{"compound": "interstitial O in amorphous In-Ga-Zn oxide (In:Ga:Zn = 3:1:1)", "system": "at a site where it rests at charge 0 as a peroxide ion, with O bonded to Zn at 1.99 Å, In at 2.18 Å, and O bonded to In at 2.15 Å, In at 2.24 Å, In at 2.64 Å, Fermi level at the conduction band minimum, against ½O2", "method": "DD-PBE0", "remark": "a learned potential made the glass; not checked against measurements, and a related check on crystals missed; one site in one model; includes a lasting rearrangement of the glass", "formation energy (charge -2) [eV]": -1.05}
{"compound": "SiHCl2 adsorbed on a silicon-terminated TaSi2(10-12) slab precovered with 7.9 bromine atoms per nm²", "system": "1.53 nm² cell", "method": "optB88-vdW//rev-vdW-DF2", "remark": "the same calculation in rev-vdW-DF2 missed its lab check on clean surfaces; the surface itself rearranges; the layer rearranges into a higher form than its reference, and a lower one may exist; the layer has a lower arrangement that the search missed; may include a further rebuilding of the surface", "formation energy (against HCl(g), SiH4(g) and H2(g)) [eV]": -1.31}
{"compound": "Ni(CH3)Cl/Ni(111)", "method": "RPBE//rev-vdW-DF2", "remark": "the same calculation in rev-vdW-DF2 missed its lab check", "formation energy (against Ni(s), CH4(g), HCl(g) and H2(g)) [eV]": 0.73}
{"compound": "O vacancy near the interface of SiO2 on Si0.75Ge0.25(110) strained to Si", "system": "3.4 Å into the amorphous SiO2 from interface 2, at a site bonded to 2 Si, Fermi level at the VBM of Si0.75Ge0.25, against O2 molecules", "method": "HISS", "remark": "one site in one model; its rebonding leaves an atom further out short of a bond; not checked against measurements", "formation energy (charge +2) [eV]": 6.07}
{"compound": "O-site Cl dopant in amorphous InGaZnO (In/Ga/Zn = 4/2/3)", "system": "at an O site originally bonded to In at 2.10 Å, In at 2.11 Å, In at 2.18 Å, Fermi level at the conduction band minimum, against ½Cl2 and ½O2", "method": "r2SCAN", "remark": "a learned potential made the glass; not checked against measurements; one site in one model; may include the glass's own relaxation; in a larger cell the conduction band may take its electrons", "formation energy (charge -1) [eV]": 2.95}
{"compound": "H interstitial near where HfO2 meets the (110) face of GaAs", "system": "6.2 Å into the GaAs from interface 2, the lower (110) face of GaAs against HfO2, bonded to 1 As + 1 Ga at charge +1, bonded to 1 Ga at charge -1, Fermi level at the VBM of GaAs, against H2 molecules", "method": "HSE06", "remark": "one site in one model; its depth differs with its charge; not checked against measurements", "formation energy (charge +1) [eV]": 0.79}
{"compound": "NH adsorbate on Ni2Al3(10-11), Al-terminated", "method": "RPBE//rev-vdW-DF2", "remark": "the same calculation in rev-vdW-DF2 missed its lab check", "formation energy (against NH3(g) and H2(g)) [eV]": -0.84}
{"compound": "interstitial N near the interface of HfO2/SiO2 on Si(001) (model 2)", "system": "0.3 Å into the amorphous SiO2 from interface 3, the second interface of SiO2 with HfO2, bonded to 1 Hf + 1 O + 1 Si at charge 0, bonded to 1 O + 2 Si at charge -1, Fermi level at the VBM of Si, against N2 molecules", "method": "r2SCAN", "remark": "one site in one model; not checked against measurements", "formation energy (charge 0) [eV]": 3.22}
{"compound": "interstitial C near the interface of SiO2 on 4H-SiC(1-100)", "system": "1.2 Å into the amorphous SiO2 from interface 2, bonded to 1 C + 3 Si at charge +2, bonded to 4 Si at charge -2, Fermi level at the VBM of 4H-SiC, against graphite", "method": "HISS", "remark": "one site in one model; includes a wider rearrangement of the stack; the defect moves or rebonds away from this site; not checked against measurements", "formation energy (charge +1) [eV]": 0.98, "formation energy (charge -1) [eV]": 4.69, "formation energy (charge -2) [eV]": 8.43}
{"compound": "SiHI2 on Ru/Si-terminated CsCl-type RuSi(110) precovered with 14.4 Si atoms per square nanometre", "system": "0.97 nm² cell", "method": "rev-vdW-DF2", "remark": "this method missed its lab check on clean surfaces", "formation energy (against HI(g), SiH4(g) and H2(g)) [eV]": -2.24, "change in adsorption energy from the clean surface (positive if weaker) [eV]": 1.26}
{"compound": "CH2CCH adsorbed on Ir(100)", "method": "r2SCAN+rVV10//rev-vdW-DF2", "remark": "the same calculation in rev-vdW-DF2 missed its lab check", "formation energy (against CH4(g) and H2(g)) [eV]": 1.78}
{"compound": "adsorbed CCCC on Sc–Si-terminated ScSi(010) (lattice constants ordered c < a < b)", "method": "RPBE//rev-vdW-DF2", "remark": "the same calculation in rev-vdW-DF2 missed its lab check", "formation energy (against CH4(g) and H2(g)) [eV]": 7.56}